Calculated properties

formula & symmetry & case & functional & remark & result & lab value \\
\hline
Ta5Sb3As & Cm & start: r²SCAN & G0W0 from r2SCAN & - & quasiparticle weight Z at the Fermi level by G0W0 from r2SCAN 0.73; narrowing of the bands at the Fermi level by G0W0 from r2SCAN 2 %; occupied bandwidth by G0W0 from r2SCAN 6.91 eV & - \\
ZnAl2GeN4 & I-42m & - & QSGW & - & least direct gap by QSGW 5.45 eV & - \\
Ti3MnFe8Ga4 & P4mm & - & r²SCAN & the magnetic order is undecided & net magnetic moment 0.3 μB/atom & - \\
cubic barium zirconate & Pm-3m, #221 & - & r2SCAN+rVV10 & - & bulk modulus 168 GPa & - \\
Ni$_{4}$Mg$_{4}$GeSb$_{3}$ & P-43m, #215 & - & r2SCAN+rVV10 & - & shear modulus 49 GPa; Young's modulus 125 GPa & - \\
Sc4ZrAu5 & C2/m & (30-1) surface & r²SCAN & - & surface energy 1.3 J/m2 & - \\
indium antimonide(1 0 0) surface & Pbam, #55 & - & r2SCAN+rVV10 & - & surface energy 0.4 J/m2 & - \\
Nb$_{2}$Au$_{3}$Cu$_{3}$Se$_{8}$ & R3m, #160 & temperature: 600, bands: hse06, carriers: holes, doping: 19 & strained cells' levels (r2SCAN, without spin-orbit coupling) & - & holes' deformation potential 1.1 eV & - \\
rubidium tin trichloride & Pnma, #62 & - & r2SCAN+rVV10 & - & net magnetic moment 0.0 μB/atom & - \\
Ta3Ru2 & Cmmm & - & r²SCAN & - & density 15.36 g/cm³; energy above competing phases 47 meV/atom; cohesive energy 7.63 eV/atom; states at Fermi level 0.73 per eV per atom & - \\
GaBi$_{2}$AsTe$_{6}$ & R3, #146 & temperature: 300 & r2SCAN+rVV10 & - & lattice thermal conductivity in its best direction at 300 K by the Boltzmann equation in r2SCAN 1.96 W/(m K); mean lattice thermal conductivity with one isotope of each element at 300 K by the Boltzmann equation in r2SCAN 1.51 W/(m K); share of the heat-carrying phonons' scattering that is by four-phonon collisions at 300 K by the Boltzmann equation in r2SCAN 8.3 %; free path beyond which half of the heat is carried at 300 K by the Boltzmann equation in r2SCAN 39.7 nm; lattice thermal conductivity along a at 300 K by the Boltzmann equation in r2SCAN 1.96 W/(m K); lattice thermal conductivity along b at 300 K by the Boltzmann equation in r2SCAN 1.96 W/(m K) & - \\
TiSe7 & P21/m & - & r2SCAN+D4 & - & volume 25 Å³/atom & - \\
Ag$_{4}$Ba$_{4}$Li$_{2}$K$_{2}$Po$_{3}$Te$_{9}$ & Pmm2, #25 & - & r²SCAN & - & net magnetic moment 0.0 μB/atom & - \\
AlTb & Pm-3m, #221 & - & isotropic Eliashberg theory in r2SCAN & - & superconducting temperature by isotropic Eliashberg theory 0.0 K & - \\
Pt$_{4}$Li$_{3}$Ge & R-3m, #166 & - & r²SCAN & - & density 13.93 g/cm³; energy above competing phases 29 meV/atom; cohesive energy 4.54 eV/atom; states at Fermi level 0.14 per eV per atom & - \\
SiAs$_{2}$O$_{7}$ & P6$_{3}$/m, #176 & - & a calculation of effective masses (r2SCAN on HSE06's structure, without spin-orbit coupling) & - & distance from the electrons' edge to the other spin's 0.00 eV; electrons' distance to the next band at their edge 1.17 eV; holes' least distance to the next band, among the states near their edge 0.00 eV; hole mass in the lightest direction 3.16 mₑ; hole mass in the heaviest direction 5.02 mₑ; distance from the holes' edge to the other spin's 0.00 eV & - \\
Be$_{3}$Si$_{4}$CN$_{6}$ & R3, #146 & - & r²SCAN & - & volume 9 Å³/atom & - \\
GaZnLi$_{2}$(2 1 0) surface & P-43m, #215 & - & r²SCAN & - & surface energy 0.9 J/m2 & - \\
Nb$_{4}$CaO$_{8}$ & Cm, #8 & - & r²SCAN & - & ratio of the second-greatest to the greatest of the three principal plasma energies 0.94; share of sunlight that a flat surface absorbs 72 %; transmittance of daylight through a film 10 nm thick 66 %; plasmonic quality −ε1/ε2 at 633 nm 0.00; reflectance at 633 nm 21 %; contrast of the reflectance between polarisations at 633 nm 1 points & - \\
LiYMgMoN4 & Pc & - & r2SCAN, of the electrons alone, at long wavelengths & - & birefringence 0.124; refractive index 2.344 & - \\
PtSe & P4$_{2}$/mmc, #131 & temperature: 300 & r²SCAN & - & lattice thermal conductivity in its best direction at 300 K by the Boltzmann equation in r2SCAN 39.65 W/(m K); mean lattice thermal conductivity with one isotope of each element at 300 K by the Boltzmann equation in r2SCAN 38.94 W/(m K); share of the heat-carrying phonons' scattering that is by four-phonon collisions at 300 K by the Boltzmann equation in r2SCAN 8.7 %; free path beyond which half of the heat is carried at 300 K by the Boltzmann equation in r2SCAN 179.4 nm; lattice thermal conductivity along a at 300 K by the Boltzmann equation in r2SCAN 39.65 W/(m K); lattice thermal conductivity along b at 300 K by the Boltzmann equation in r2SCAN 39.65 W/(m K) & - \\
barium titanate & Amm2, #38 & - & r²SCAN & - & density 5.95 g/cm³; energy above competing phases -40 meV/atom; cohesive energy 6.46 eV/atom & BaTiO3 (phase not stated): density 6.017 g/cm³ (annealed commercial powder, X-ray diffraction) \\
Pt7I8Br6 & P1 & - & r²SCAN & - & density 6.80 g/cm³; energy above competing phases 26 meV/atom; cohesive energy 3.00 eV/atom & - \\
TaW$_{3}$O$_{14}$N & C2, #5 & - & r2SCAN+U & - & net magnetic moment 0.0 μB/atom & - \\